Relaxed structures from a DFT study of interstitial Cl near the interface of SiO2 on Si3N4

They can include metastable forms and reference structures, such as a clean host or a free molecule. Learned potentials proposed many of the starting structures, and made any amorphous part.

A periodic cell (ClH11N81O75Si97, charge -1), relaxed in r2SCAN:
265
Lattice="11.3 0 0 0 11.3 0 0.0291 0.0511 25.4063" pbc="T T T"
O 6.29 10.168 0.125
N 1.783 6.471 0.315
Si 6.869 8.658 0.253
Si 3.207 9.763 0.312
Si 9.865 2.978 0.437
O 8.825 6.024 0.358
N 10.694 7.884 0.415
O 10.416 10.645 0.389
O 4.938 5.977 0.838
N 4.172 8.413 0.847
N 1.662 9.285 0.858
Si 6.059 4.847 1.12
N 3.777 11.181 1.077
Si 1.118 1.969 1.154
N 8.431 3.077 1.293
Si 3.43 3.799 1.326
Si 5.532 10.986 1.26
Si 9.945 6.657 1.403
N 6.289 1.127 1.516
O 11.114 2.918 1.455
O 2.575 2.46 1.661
N 5.05 3.551 1.731
N 6.627 7.987 1.836
Si 1.513 6.139 1.949
Si 7.873 1.529 2.049
N 11.167 5.589 2.046
Si 10.501 11.094 1.996
N 0.652 0.797 2.289
N 2.655 4.927 2.328
N 9.024 0.439 2.353
N 7.1 5.284 2.433
Si 5.051 8.483 2.39
Si 1.322 9.201 2.571
Si 5.562 2.187 2.678
Si 8.051 3.888 2.788
N 5.242 10.125 2.783
N 9.125 7.117 2.917
N 11.014 9.708 2.881
Si 3.776 11.059 2.876
Si 7.382 6.93 2.958
H 10.311 8.998 3.039
N 1.537 7.542 3.069
N 7.101 2.565 3.359
Si 10.988 4.616 3.457
H 3.513 7.153 3.507
N 2.427 10.179 3.511
N 4.335 1.3 3.619
N 9.492 3.892 3.73
N 4.419 7.55 3.704
H 9.725 1.248 3.781
N 0.894 3.446 3.827
Si 0.686 1.708 3.874
Si 2.389 4.258 3.875
N 10.446 1.365 4.521
Si 9.658 6.709 4.548
N 6.824 7.366 4.595
N 2.448 5.692 4.744
N 11.176 6.016 4.663
Si 1.354 6.927 4.722
N 1.977 1.147 4.92
N 3.456 3.537 5.008
Si 3.547 1.872 5.095
Si 1.911 10.718 5.087
H 7.421 2.433 5.181
N 8.455 5.542 5.16
Si 5.242 7.22 5.166
Si 9.043 3.982 5.432
N 0.351 10.392 5.683
Si 10.299 0.309 5.784
Si 7.79 6.835 5.938
N 9.263 7.78 5.859
N 8.045 2.703 5.954
Si 3.326 4.994 5.97
N 4.88 5.677 6.043
N 1.865 7.707 6.221
N 3.086 10.146 6.244
H 10.891 4.934 6.33
N 8.936 10.68 6.287
H 5.571 10.679 6.417
N 10.208 4.243 6.625
N 5.074 8.281 6.576
N 4.193 1.537 6.69
Si 3.362 8.53 6.805
Si 9.301 9.082 6.9
Si 4.298 11.133 6.965
N 10.758 0.844 7.32
N 2.289 5.171 7.385
Si 5.805 5.274 7.448
N 7.014 6.557 7.425
Si 0.381 10.63 7.378
Si 7.473 2.486 7.541
N 6.071 3.546 7.671
Si 1.834 6.796 7.743
N 7.704 9.165 7.766
Si 7.995 10.897 7.752
N 6.809 0.867 7.93
Si 6.337 8.139 7.864
N 10.77 9.287 7.965
Si 4.684 2.549 8.09
N 1.649 0.2 8.163
Si 10.267 3.782 8.225
N 0.602 3.149 8.287
N 3.17 7.692 8.338
Si 0.548 1.486 8.415
N 8.934 2.711 8.506
Si 1.968 4.061 8.637
N 4.234 10.839 8.702
N 3.277 3.087 8.894
N 4.909 5.541 8.867
N 0.594 6.952 8.957
Si 5.677 0.371 9.241
N 8.89 11.17 9.199
Si 0.247 8.605 9.309
Si 4.3 7.015 9.448
Si 2.616 10.959 9.443
N 5.621 8.145 9.479
Si 9.414 1.47 9.595
N 10.23 4.848 9.577
H 5.277 4.98 9.627
N 5.109 1.857 9.722
N 1.707 9.543 9.886
N 11.099 1.269 9.98
H 9.352 4.875 10.074
N 1.708 4.821 10.178
Si 0.247 5.733 10.204
N 6.476 10.65 10.313
Si 3.58 2.293 10.425
N 2.43 0.986 10.687
Si 8.063 11.18 10.682
Si 5.867 9.142 10.848
N 10.906 8.688 10.903
N 8.445 1.582 10.997
N 3.859 6.496 11.044
H 8.795 7.054 11.052
Si 0.663 0.861 11.376
Si 2.926 5.02 11.36
Si 1.177 9.213 11.478
N 3.68 3.479 11.721
N 11.164 6.247 11.845
Si 9.977 7.543 11.775
O 7.035 8.739 11.945
N 4.46 9.184 11.916
N 8.708 10.752 12.243
Si 3.762 7.643 12.321
N 0.949 10.677 12.292
N 2.034 8.013 12.42
Si 9.09 1.166 12.503
N 10.789 1.597 12.601
O 2.231 5.412 12.793
O 5.63 4.746 12.924
Si 1.148 6.609 12.943
Si 7.434 9.941 13.007
N 6.085 11.069 13.045
Si 4.548 3.546 13.253
N 9.624 8.165 13.335
Si 4.602 10.253 13.316
H 10.187 8.99 13.523
O 3.257 11.141 13.546
O 5.432 2.254 13.6
O 8.059 1.622 13.704
N 4.661 7.051 13.755
Si 1.694 10.751 13.817
Si 6.021 5.968 13.912
O 7.47 6.757 13.903
Si 6.517 1.145 13.971
Si 0.137 1.903 14.125
O 1.262 3.054 14.136
O 0.828 6.876 14.525
Si 8.422 7.951 14.533
O 0.891 0.56 14.643
O 3.635 3.755 14.627
O 1.517 9.426 14.698
N 7.569 9.447 14.658
N 4.839 9.542 14.894
O 10.31 2.286 15.196
Si 4.516 7.913 15.246
O 6.205 5.157 15.318
Si 2.27 3.283 15.4
O 6.38 0.53 15.484
Si 1.526 8.014 15.468
Si 6.273 10.187 15.629
O 3.047 7.618 15.836
O 9.119 7.774 15.98
O 2.431 1.865 16.231
O 5.632 7.392 16.332
O 1.518 4.348 16.422
Si 6.333 5.96 16.713
Si 10.244 2.029 16.784
O 10.494 5.769 16.798
O 0.813 8.226 16.894
O 8.724 1.61 17.06
O 0.064 0.962 17.235
Si 9.309 6.776 17.236
O 6.116 9.939 17.232
O 7.827 6.091 17.333
Si 1.673 0.897 17.355
Si 0.222 4.667 17.393
O 1.947 10.575 17.479
O 10.6 3.363 17.594
O 5.473 5.114 17.745
Si 1.212 9.248 18.109
O 4.67 2.803 18.42
Si 7.966 1.773 18.471
O 6.81 0.704 18.616
O 7.281 3.239 18.598
Si 5.797 10.78 18.587
O 4.345 0.177 18.743
O 2.228 1.589 18.715
O 9.693 7.471 18.663
Si 5.808 3.91 18.758
O 11.085 9.683 18.751
O 0.634 5.147 18.863
Si 3.788 1.651 19.147
O 2.113 8.411 19.193
O 9.088 1.379 19.558
Si 9.973 8.813 19.557
O 8.531 9.514 19.744
O 6.002 9.853 19.899
O 5.773 4.645 20.187
O 3.814 6.526 20.217
Si 0.713 5.007 20.478
Si 2.506 7.47 20.483
O 3.85 2.079 20.697
O 1.807 3.834 20.712
Si 7.342 9.841 20.815
O 1.283 6.476 20.914
Si 8.993 0.952 21.12
Si 4.827 5.589 21.103
O 10.577 8.723 21.071
O 10.567 4.638 21.191
O 7.67 11.329 21.406
O 10.255 0.042 21.539
Si 3.064 3.222 21.541
O 2.902 8.45 21.722
O 8.94 2.393 21.824
O 4.009 4.478 21.957
O 5.749 6.546 22
O 7.184 8.761 21.999
Si 10.846 9.957 22.132
Si 9.892 3.613 22.318
O 1.131 10.254 22.324
O 2.529 2.412 22.816
O 11.204 2.811 22.84
Si 6.739 7.466 22.885
Si 2.193 9.207 22.959
O 8.056 6.62 23.282
O 8.83 4.29 23.377
O 1.679 4.713 23.45
O 10.154 9.535 23.519
Si 1.292 3.055 23.634
O 1.265 8.154 23.776
O 3.708 6.591 24.007
O 3.217 9.839 24.057
Si 8.185 5.43 24.385
N 6.075 7.828 24.414
Si 2.575 5.535 24.529
H 9.821 1.962 24.847
O 1.244 2.073 24.942
Cl 10.893 4.633 24.896
O 6.823 4.796 25.038
Si 9.944 9.325 25.113
O 3.29 4.238 25.19
Si 4.682 7.219 25.175
O 8.425 8.906 25.304
Si 1.056 8.001 25.374

A periodic cell (ClH11N81O75Si97, net moment 1 μB), relaxed in r2SCAN:
265
Lattice="11.3 0 0 0 11.3 0 0.0291 0.0511 25.4063" pbc="T T T"
O 6.316 10.151 0.142
Si 6.879 8.627 0.217
N 1.774 6.479 0.33
Si 3.219 9.74 0.31
O 8.974 5.904 0.354
N 10.706 7.901 0.436
O 10.477 10.6 0.36
Si 9.628 2.238 0.701
O 4.977 5.94 0.812
N 4.184 8.373 0.817
O 11.085 2.932 0.931
N 1.675 9.283 0.876
Si 1.152 1.999 1.063
Si 6.091 4.806 1.12
N 3.783 11.152 1.093
N 8.31 3.102 1.301
Si 3.46 3.826 1.335
Si 5.518 10.92 1.285
Si 9.998 6.626 1.389
N 6.263 1.054 1.623
O 2.55 2.53 1.685
N 5.065 3.522 1.757
N 6.646 7.974 1.81
N 9.255 0.872 1.865
Si 10.61 11.126 1.918
N 11.191 5.512 1.986
Si 1.513 6.138 1.954
Si 7.771 1.606 2.092
N 0.672 0.879 2.234
N 2.697 4.967 2.334
N 7.101 5.29 2.444
Si 5.044 8.42 2.367
Si 1.308 9.197 2.577
Si 5.512 2.163 2.741
Si 8.036 3.902 2.808
N 5.218 10.057 2.801
Si 7.399 6.936 2.95
N 9.151 7.112 2.892
H 10.28 9.04 2.948
N 10.986 9.767 2.879
Si 3.766 11.018 2.892
N 1.48 7.544 3.07
N 7.07 2.561 3.423
Si 10.977 4.619 3.444
H 3.63 6.894 3.457
N 2.391 10.182 3.516
N 4.309 1.261 3.646
N 0.876 3.431 3.746
N 9.492 3.849 3.738
N 4.419 7.482 3.678
Si 0.708 1.7 3.841
Si 2.38 4.248 3.855
H 9.719 1.854 4.097
N 10.466 1.285 4.462
Si 9.663 6.723 4.531
N 11.167 5.998 4.633
N 6.834 7.389 4.581
N 2.426 5.674 4.737
Si 1.348 6.922 4.722
N 1.958 1.142 4.914
N 3.435 3.524 4.993
Si 3.524 1.861 5.115
N 8.446 5.555 5.118
Si 1.897 10.713 5.102
H 7.418 2.462 5.214
Si 5.25 7.207 5.156
Si 9.037 4.02 5.46
N 0.332 10.403 5.677
Si 10.287 0.304 5.788
N 9.276 7.78 5.848
Si 7.794 6.847 5.924
N 8.074 2.707 5.967
Si 3.318 4.986 5.963
N 4.88 5.661 6.02
N 1.855 7.7 6.215
N 3.081 10.14 6.239
N 8.924 10.678 6.28
H 10.868 4.99 6.371
H 5.562 10.675 6.41
N 5.07 8.271 6.557
N 4.182 1.532 6.691
N 10.186 4.295 6.655
Si 3.359 8.52 6.799
Si 9.302 9.079 6.9
Si 4.293 11.127 6.969
N 10.745 0.847 7.32
N 2.288 5.164 7.376
Si 5.804 5.266 7.435
N 7.014 6.551 7.402
Si 0.368 10.633 7.384
Si 7.479 2.483 7.557
N 6.073 3.538 7.655
Si 1.831 6.788 7.744
N 7.704 9.156 7.755
Si 7.991 10.892 7.758
N 6.807 0.864 7.924
Si 6.335 8.132 7.859
N 10.767 9.282 7.959
Si 4.684 2.546 8.095
N 1.643 0.201 8.154
Si 10.263 3.789 8.248
N 0.597 3.151 8.276
N 3.171 7.684 8.328
Si 0.542 1.488 8.417
N 8.938 2.708 8.514
Si 1.968 4.058 8.637
N 4.23 10.835 8.698
N 3.276 3.083 8.892
N 4.911 5.538 8.852
N 0.588 6.944 8.948
Si 5.674 0.365 9.243
N 8.889 11.163 9.198
Si 0.245 8.599 9.309
Si 4.303 7.011 9.446
Si 2.609 10.957 9.442
N 5.623 8.143 9.471
Si 9.415 1.462 9.603
N 10.227 4.85 9.595
H 5.281 4.978 9.612
N 5.11 1.854 9.717
N 1.704 9.538 9.876
N 11.1 1.266 9.981
H 9.378 4.82 10.14
N 1.715 4.823 10.173
Si 0.251 5.732 10.211
N 6.478 10.643 10.306
Si 3.58 2.289 10.428
N 2.428 0.983 10.679
Si 8.063 11.174 10.688
N 10.909 8.681 10.9
Si 5.872 9.135 10.851
N 8.446 1.576 10.998
N 3.871 6.49 11.041
H 8.798 7.047 11.06
Si 0.662 0.856 11.383
Si 2.936 5.015 11.358
Si 1.182 9.206 11.475
N 3.686 3.473 11.72
N 11.17 6.244 11.847
Si 9.979 7.538 11.782
O 7.046 8.737 11.94
N 4.47 9.179 11.918
N 8.714 10.747 12.243
Si 3.773 7.637 12.323
N 0.958 10.67 12.288
N 2.042 8.003 12.407
Si 9.091 1.162 12.507
N 10.793 1.588 12.606
O 2.239 5.404 12.788
O 5.631 4.74 12.937
Si 1.157 6.602 12.94
Si 7.442 9.935 13.013
N 6.095 11.066 13.044
Si 4.548 3.54 13.262
N 9.635 8.164 13.34
Si 4.615 10.25 13.324
H 10.202 8.985 13.531
O 3.27 11.138 13.538
O 5.426 2.245 13.609
O 8.057 1.625 13.699
N 4.675 7.052 13.756
Si 1.709 10.743 13.813
Si 6.033 5.965 13.919
O 7.481 6.756 13.901
Si 6.519 1.142 13.976
Si 0.13 1.883 14.14
O 1.23 3.058 14.17
O 0.843 6.863 14.52
Si 8.433 7.948 14.539
O 0.911 0.551 14.644
O 3.623 3.752 14.626
O 1.538 9.412 14.683
N 7.579 9.444 14.662
N 4.853 9.548 14.908
O 10.28 2.208 15.206
Si 4.531 7.916 15.248
O 6.225 5.165 15.33
Si 2.265 3.283 15.413
O 6.394 0.527 15.49
Si 1.545 8.002 15.457
Si 6.292 10.186 15.647
O 3.064 7.609 15.835
O 9.128 7.776 15.986
O 2.445 1.865 16.239
O 5.652 7.406 16.333
O 1.522 4.346 16.443
Si 6.349 5.976 16.722
Si 10.246 1.993 16.802
O 10.504 5.782 16.819
O 0.825 8.215 16.876
O 8.748 1.546 17.14
O 0.094 0.964 17.26
Si 9.322 6.792 17.254
O 6.169 9.947 17.258
Si 1.701 0.888 17.359
Si 0.211 4.655 17.396
O 7.836 6.112 17.362
O 1.983 10.564 17.458
O 10.574 3.36 17.564
O 5.467 5.139 17.745
Si 1.211 9.253 18.074
O 4.675 2.785 18.363
Si 7.966 1.793 18.524
O 7.266 3.255 18.567
O 11.072 9.737 18.65
Si 5.843 10.758 18.631
O 6.835 0.7 18.71
O 2.266 1.554 18.729
Si 5.788 3.909 18.727
O 9.721 7.501 18.674
O 4.384 0.144 18.767
O 0.607 5.097 18.884
Si 3.831 1.629 19.129
O 2.043 8.396 19.203
Si 10.017 8.871 19.524
O 9.045 1.512 19.683
O 8.572 9.54 19.765
O 6.049 9.828 19.95
O 5.711 4.611 20.176
O 3.777 6.529 20.184
Si 0.72 4.922 20.485
Si 2.456 7.449 20.476
O 3.937 2.094 20.673
O 1.848 3.782 20.698
O 1.277 6.402 20.938
Si 7.396 9.807 20.859
O 10.714 8.874 21.001
Si 4.79 5.598 21.066
Si 8.979 0.989 21.21
O 10.641 4.399 21.224
O 10.315 0.149 21.537
Si 3.126 3.216 21.507
O 7.718 11.281 21.497
O 2.859 8.431 21.717
O 5.716 6.565 21.948
O 8.917 2.378 22.033
O 3.971 4.525 21.974
O 7.296 8.665 22.011
Si 10.909 10.067 22.111
O 1.192 10.338 22.364
Si 10.014 3.498 22.463
O 2.636 2.424 22.802
Cl 10.333 6.782 22.872
Si 6.752 7.382 22.862
O 11.253 2.645 23.036
Si 2.215 9.235 22.956
O 7.96 6.352 23.268
O 10.175 9.65 23.486
Si 1.391 2.903 23.684
O 9.256 4.222 23.719
O 1.446 4.584 23.747
O 1.279 8.204 23.796
O 3.66 6.537 24.006
O 3.257 9.829 24.061
N 6.086 7.784 24.385
Si 8.289 5.279 24.471
Si 2.521 5.491 24.576
H 9.52 1.775 24.75
O 1.512 1.847 24.914
O 6.872 4.72 25.059
Si 4.68 7.168 25.139
Si 9.961 9.305 25.052
O 3.35 4.237 25.193
O 8.435 8.87 25.229
Si 1.062 8.01 25.383

A periodic cell (ClH11N81O75Si97, charge +1), relaxed in r2SCAN:
265
Lattice="11.3 0 0 0 11.3 0 0.0291 0.0511 25.4063" pbc="T T T"
O 8.429 8.941 0.003
O 6.281 10.174 0.142
Cl 11.13 4.873 0.173
Si 6.883 8.668 0.249
O 8.768 6.127 0.35
N 1.894 6.561 0.336
Si 3.207 9.755 0.31
O 10.551 10.645 0.332
N 10.71 7.931 0.386
Si 9.593 2.146 0.772
O 4.973 5.957 0.805
N 4.182 8.397 0.822
N 1.665 9.3 0.884
Si 1.161 1.924 1.122
Si 6.088 4.816 1.087
N 3.752 11.165 1.107
O 11.017 2.711 1.3
N 8.283 3.049 1.316
Si 3.449 3.809 1.311
Si 9.853 6.804 1.34
Si 5.484 10.93 1.29
N 6.223 1.062 1.627
O 2.558 2.508 1.692
N 5.055 3.531 1.736
N 11.14 5.526 1.823
N 6.621 7.982 1.827
N 9.185 0.761 1.871
Si 10.604 11.089 1.932
Si 1.651 6.227 1.95
Si 7.731 1.561 2.13
N 0.746 0.739 2.265
N 2.663 4.936 2.326
N 7.093 5.279 2.432
Si 5.026 8.433 2.38
Si 1.305 9.219 2.579
Si 5.479 2.169 2.74
Si 7.996 3.874 2.806
N 5.202 10.067 2.81
N 9.121 7.152 2.882
N 10.965 9.719 2.871
Si 3.749 11.017 2.907
Si 7.359 6.93 2.955
H 10.258 9.012 3.026
N 1.48 7.547 3.059
N 7.031 2.55 3.441
Si 10.962 4.514 3.407
H 3.68 6.829 3.472
N 2.404 10.142 3.543
N 4.285 1.264 3.648
N 0.879 3.377 3.728
N 9.471 3.808 3.714
N 4.418 7.479 3.692
Si 0.722 1.627 3.849
Si 2.371 4.215 3.862
H 9.733 1.85 4.101
N 10.463 1.241 4.436
N 11.168 5.962 4.439
Si 9.656 6.699 4.495
N 6.838 7.376 4.591
N 2.42 5.647 4.727
Si 1.358 6.899 4.709
N 1.961 1.11 4.936
N 3.422 3.504 5
Si 3.522 1.841 5.134
N 8.452 5.54 5.074
Si 1.902 10.679 5.125
H 7.41 2.465 5.212
Si 5.255 7.196 5.172
Si 9.039 4.008 5.454
N 0.329 10.374 5.671
Si 10.284 0.275 5.782
N 9.317 7.736 5.837
Si 7.811 6.825 5.922
N 8.075 2.702 5.959
Si 3.315 4.972 5.97
N 4.878 5.643 6.012
N 1.836 7.673 6.201
N 3.082 10.113 6.254
N 8.925 10.646 6.266
H 10.908 4.959 6.376
H 5.559 10.652 6.408
N 10.19 4.299 6.642
N 5.073 8.251 6.564
N 4.184 1.511 6.696
Si 3.361 8.496 6.804
Si 9.318 9.053 6.892
Si 4.296 11.105 6.981
N 10.746 0.833 7.302
N 2.275 5.15 7.367
Si 5.804 5.243 7.433
N 7.024 6.521 7.39
Si 0.366 10.618 7.383
Si 7.479 2.463 7.553
N 6.072 3.518 7.645
Si 1.817 6.772 7.748
N 7.717 9.121 7.738
Si 7.994 10.866 7.753
N 6.81 0.844 7.913
Si 6.346 8.105 7.865
N 10.771 9.263 7.951
N 1.642 0.188 8.146
Si 4.683 2.531 8.1
Si 10.263 3.778 8.243
N 0.595 3.141 8.255
N 3.163 7.663 8.319
Si 0.541 1.476 8.408
N 8.941 2.694 8.496
Si 1.963 4.044 8.639
N 4.228 10.821 8.703
N 4.91 5.526 8.843
N 3.275 3.075 8.887
N 0.577 6.931 8.944
Si 5.676 0.352 9.244
N 8.895 11.146 9.187
Si 0.242 8.589 9.313
Si 4.3 6.997 9.446
Si 2.603 10.949 9.444
N 5.625 8.124 9.466
Si 9.414 1.448 9.593
N 10.221 4.839 9.587
H 5.274 4.964 9.606
N 5.109 1.842 9.714
N 1.698 9.528 9.872
N 11.098 1.258 9.967
H 9.373 4.798 10.135
N 1.707 4.813 10.168
Si 0.242 5.72 10.216
N 6.487 10.622 10.289
Si 3.578 2.283 10.43
N 2.422 0.98 10.67
Si 8.069 11.158 10.681
Si 5.871 9.124 10.85
N 10.9 8.675 10.897
N 8.442 1.564 10.98
N 3.859 6.486 11.034
H 8.792 7.038 11.051
Si 0.653 0.856 11.38
Si 2.926 5.01 11.359
Si 1.172 9.204 11.476
N 3.679 3.471 11.714
N 11.163 6.239 11.845
Si 9.968 7.532 11.78
O 7.044 8.732 11.937
N 4.463 9.177 11.904
N 8.714 10.744 12.238
Si 3.763 7.638 12.319
N 0.947 10.672 12.28
N 2.033 8.003 12.403
Si 9.087 1.163 12.497
N 10.788 1.598 12.593
O 2.229 5.404 12.785
O 5.618 4.749 12.93
Si 1.149 6.604 12.945
Si 7.436 9.937 13.007
N 6.091 11.069 13.024
Si 4.542 3.545 13.259
N 9.622 8.159 13.333
Si 4.609 10.257 13.309
H 10.195 8.975 13.53
O 3.261 11.143 13.515
O 5.421 2.249 13.592
O 8.052 1.631 13.681
N 4.657 7.059 13.752
Si 1.702 10.754 13.807
Si 6.014 5.97 13.919
O 7.464 6.757 13.905
Si 6.514 1.147 13.959
Si 0.124 1.901 14.131
O 1.219 3.082 14.165
O 0.835 6.877 14.523
Si 8.418 7.95 14.534
O 0.909 0.57 14.629
O 3.617 3.758 14.618
O 1.528 9.426 14.678
N 7.568 9.449 14.655
N 4.842 9.56 14.893
O 10.273 2.227 15.195
Si 4.516 7.931 15.242
O 6.19 5.171 15.332
Si 2.256 3.304 15.408
O 6.39 0.537 15.472
Si 1.532 8.021 15.462
Si 6.281 10.197 15.635
O 3.052 7.628 15.84
O 9.121 7.79 15.978
O 2.429 1.887 16.235
O 5.647 7.428 16.321
O 1.524 4.375 16.439
Si 6.332 5.995 16.715
Si 10.242 2.023 16.793
O 10.505 5.809 16.83
O 0.81 8.249 16.882
O 8.742 1.587 17.136
Si 9.304 6.805 17.244
O 6.151 9.975 17.247
O 0.076 0.979 17.254
O 7.826 6.115 17.339
Si 1.684 0.916 17.358
Si 0.218 4.683 17.396
O 1.965 10.594 17.468
O 10.588 3.383 17.561
O 5.454 5.182 17.761
Si 1.205 9.279 18.084
O 4.664 2.838 18.375
Si 7.964 1.83 18.52
O 7.263 3.291 18.57
Si 5.825 10.807 18.604
O 4.37 0.2 18.734
O 6.835 0.734 18.696
O 2.244 1.6 18.724
Si 5.789 3.95 18.733
O 9.668 7.525 18.669
O 11.079 9.736 18.717
O 0.617 5.128 18.887
Si 3.811 1.676 19.116
O 2.076 8.435 19.192
Si 9.973 8.876 19.532
O 9.047 1.557 19.685
O 8.553 9.608 19.765
O 6.019 9.889 19.934
O 5.737 4.651 20.187
O 3.797 6.565 20.189
Si 0.727 5.007 20.49
Si 2.484 7.495 20.464
O 3.905 2.126 20.668
O 1.81 3.829 20.746
Si 7.362 9.896 20.84
O 1.289 6.477 20.933
O 10.605 8.797 21.045
Si 4.81 5.636 21.07
Si 8.97 1.044 21.213
O 10.622 4.603 21.27
O 7.677 0.073 21.482
Si 3.118 3.255 21.506
O 10.259 0.136 21.579
O 2.877 8.477 21.713
O 8.95 2.453 22.026
O 3.983 4.554 21.968
O 5.725 6.607 21.965
O 7.244 8.778 22.012
Si 10.84 10.024 22.103
Si 9.994 3.626 22.437
O 1.12 10.309 22.366
O 2.638 2.451 22.814
Si 6.762 7.466 22.841
Si 2.184 9.238 22.943
O 11.245 2.812 23.046
O 8.025 6.515 23.213
O 10.108 9.556 23.474
O 1.562 4.704 23.599
Si 1.406 3.01 23.657
O 9.25 4.4 23.673
O 1.259 8.179 23.774
O 3.734 6.589 23.981
O 3.208 9.846 24.066
Si 8.226 5.429 24.401
N 6.13 7.824 24.403
Si 2.598 5.555 24.529
H 9.635 1.823 24.769
O 1.406 2.014 24.943
O 6.868 4.753 25.018
Si 4.723 7.212 25.142
Si 9.964 9.365 25.057
O 3.326 4.255 25.181
Si 1.08 8.041 25.365
